| crystal | space group | system | method | remark | result |
|---|---|---|---|---|---|
| AlMo3 | Pm-3n | freestanding 1.42 nm (100) film, 11-layer slab, Al/Mo-terminated on both sides | r²SCAN | not checked against measurements | energy ΔE above the bulk crystal at T = 0 K with Al metal as the reservoir for atoms in excess of stoichiometry 0.363 eV per atom; 0 K surface excess energy per nominal area with a metallic Al reservoir for off-stoichiometric atoms 2.73 J/m^2 |
| TiSi2 | Fddd | freestanding 3.09 nm (010) film, a < b < c, 45 atomic layers thick, both surfaces Si-terminated, cut 0.72 Å above the next Ti plane | r²SCAN | not checked against measurements | formation energy per atom relative to the parent bulk crystal at 0 K 0.108 eV per atom; excess energy per unit nominal surface area at 0 K 1.92 J/m^2 |
| Ti | P63/mmc | unsupported nanowire of diameter 1.16 nm with its axis along [2-1-10], made, 18 atoms per period | r²SCAN | not checked against measurements; partly reconstructed from the ideal cut; magnetic here, unlike the bulk, perhaps spuriously | formation energy per atom relative to the parent bulk crystal at 0 K 0.762 eV per atom; excess energy per unit nominal surface area at 0 K 2.05 J/m^2 |
| Al3Cu2 | P-3m1 | unsupported nanowire of diameter 1.09 nm with its axis along [0001], made, Al19Cu13 per period, 32 atoms in total | r²SCAN | not checked against measurements | energy ΔE above the bulk crystal at T = 0 K with Cu metal as the reservoir for atoms in excess of stoichiometry 0.435 eV per atom; 0 K surface excess energy per nominal area with a metallic Cu reservoir for off-stoichiometric atoms 1.31 J/m^2 |